DFT results

Calculations on one Ar atom in glassy SiO2 of low density (most stable site in a single supercell, center 3.37 Å from the nearest unperturbed host atom, shortest guest–host distance d(Ar–O) = 3.38 Å) with PBE0-D3(BJ) on r2SCAN+rVV10 geometries (remark: not checked against measurements; the glass is a bond-switching model) yield an incorporation energy E_inc (free-gas reference, negative means bound) of -0.21 eV.